Simulation summary

r2SCAN meta-GGA predicts that substitutional Mn on the Al site at the Σ3 (112)[11̄0] symmetric tilt grain boundary of CsCl-type RhAl (replacing the least crowded aluminum atom, one solute atom for every 0.87 nm²) (remark: not checked against measurements) has a segregation energy relative to a substitutional site in bulk RhAl (negative = favorable segregation) of 0.14 eV.